Compound & Case & Theory & Remark & Result \\
\hline
amorphous Al2O3 with 7.2 OH/nm² & (cyclopentadienyl)indium adsorbed on a full inhibitor layer of aniline (bound by aniline + OH* → C6H6N* + H2O; 4.5 per nm²), less one molecule per cell,, A = 1.11 nm² per cell & transition-state theory on rev-vdW-DF2//r2SCAN+rVV10 & not checked against measurements; one patch of a glass that a learned potential made; the slab has a lower form; with estimated vibrations & log10(k_des/s⁻¹) for molecular desorption at 150 °C 12.8 \\
Mo(110), with half a layer of O in threefold hollows (2×1) & MoO2Cl2 adsorbed on a full inhibitor layer of aniline (bound by aniline → C6H6N* + ½ H2; 3.9 per nm²), 1.82 nm² cell & transition-state theory on optB88-vdW//r2SCAN+rVV10 & not checked against measurements; with estimated vibrations & log10(k_des/s⁻¹) for molecular desorption at 250 °C 11.8; log10(k_des/s⁻¹) for molecular desorption at 400 °C 12.8 \\
clean (100) surface of TiN & Mo(CO)6 adsorbed on a full inhibitor layer of 1-octanethiol (bound by OctSH → C8H17S* + ½ H2; 5.6 per nm²), A = 1.78 nm² per cell & transition-state theory on optB88-vdW//r2SCAN+rVV10 & not checked against measurements; with estimated vibrations & log10(k_des/s⁻¹) for molecular desorption at 150 °C 12.7 \\
methylated amorphous SiO2 with 2.8 Si-CH3/nm² and 1.4 OH/nm² (model of SiOCH) & bis(N,N'-diisopropylacetamidinato)cobalt adsorbed on a full inhibitor layer of (dimethylamino)trimethylsilane (bound by SiMe3(NMe2) + H* → SiC3H9* + C2H7N; 0.7 per nm²), A = 1.45 nm² per cell & transition-state theory on r2SCAN+rVV10 & not checked against measurements; one patch of a glass that a learned potential made; the slab may have a lower form; with estimated vibrations & log10(k_des/s⁻¹) for molecular desorption at 150 °C 11.4 \\
amorphous Ta2O5 substrate (OH density 4.7/nm²) after the Mo(NtBu)2(NMe2)2 precursor chemisorbs on O-H* and loses one amido ligand as dimethylamine to leave O-Mo(NtBu)2(NMe2)* & H2 adsorbed, A = 1.27 nm² per cell & transition-state theory on rev-vdW-DF2//r2SCAN+rVV10 & not checked against measurements; one patch of a glass that a learned potential made; the reference surface relaxed to a lower form; the slab has a lower form & log10(k_des/s⁻¹) for molecular desorption at 350 °C 13.0; log10(k_des/s⁻¹) for molecular desorption at 450 °C 13.0 \\
pristine Cu(111) & dicarbonyl(cyclopentadienyl)cobalt adsorbed on a full inhibitor layer of butanethiol (bound by BuSH → C4H9S* + ½ H2; 6.1 per nm²), A = 1.48 nm² per cell & transition-state theory on optB88-vdW//r2SCAN+rVV10 & not checked against measurements; with estimated vibrations & log10(k_des/s⁻¹) for molecular desorption at 150 °C 12.3 \\
amorphous HfO2 with 6.7 OH/nm² & tetrakis(dimethylamido)hafnium adsorbed on a full inhibitor layer of 1,2,4-triazole (bound by triazole + OH* → C2H2N3* + H2O; 4.2 per nm²), less one molecule per cell,, A = 1.19 nm² per cell & transition-state theory on optB88-vdW//r2SCAN+rVV10 & not checked against measurements; one patch of a glass that a learned potential made; with estimated vibrations & log10(k_des/s⁻¹) for molecular desorption at 150 °C 9.4; log10(k_des/s⁻¹) for molecular desorption at 250 °C 12.3 \\
pristine W(110) & bis(ethylbenzene)molybdenum adsorbed on a full inhibitor layer of butanethiol (bound by BuSH → C4H9S* + ½ H2; 6.1 per nm²), A = 1.48 nm² per cell & transition-state theory on optB88-vdW//r2SCAN+rVV10 & not checked against measurements; a structure isn't fully relaxed; with estimated vibrations & log10(k_des/s⁻¹) for molecular desorption at 150 °C 10.6; log10(k_des/s⁻¹) for molecular desorption at 250 °C 12.1; log10(k_des/s⁻¹) for molecular desorption at 350 °C 13.1 \\